[transition-state theory on ωB97M-V//r²SCAN+rVV10] methyl-functionalized amorphous SiO2 (model of SiOCH) with 2.8 Si-CH3/nm² and 1.4 OH/nm², reaction O-H* + APTES → O-Si(OEt)2(C3H8N)* + EtOH (APTES = (3-aminopropyl)triethoxysilane), surface cell area 1.45 nm², p = 10 Pa (remark: r2SCAN+rVV10 missed its lab check on sticking probabilities; one patch of a glass that a learned potential made; the slab may have a lower form): Arrhenius activation energy of the surface reaction starting from the adsorbed state at 250 °C = 1.19 eV, log10 of the first-order rate constant for reaction of the adsorbed species, in s⁻¹, at 250 °C = -0.3, log10 of the rate constant of the reverse reaction in s⁻¹ at 250 °C = 2.8, log10 of the reactive sticking probability at 250 °C = -8.1
[transition-state theory on optB88-vdW//r²SCAN+rVV10] amorphous Si3N4 with 4.3 NH2 and 4.3 NH per nm², reaction Ru(tmm)(CO)3 → Ru(tmm)(CO)2* + CO (Ru(tmm)(CO)3 = tricarbonyl(trimethylenemethane)ruthenium) at a full inhibitor layer of acetic acid (bound by AcOH + NH2* → C2H3O2* + NH3; 4.3 per nm²), less one molecule per cell,, 1.16 nm² cell, gas at 10 Pa (remark: not checked against measurements; its edge-sharing tetrahedra may be unusually reactive; one patch of a glass that a learned potential made; the slab has a lower form; with estimated vibrations): Arrhenius activation energy of the surface reaction starting from the adsorbed state at 250 °C = 1.58 eV, log10 of the first-order rate constant for reaction of the adsorbed species, in s⁻¹, at 250 °C = -1.8, log10 of the rate constant of the reverse reaction in s⁻¹ at 250 °C = 8.5, log10 of the rate coefficient for desorption of the gaseous product in s⁻¹ at 250 °C = 13.0, log10 of the reactive sticking probability at 250 °C = -12.3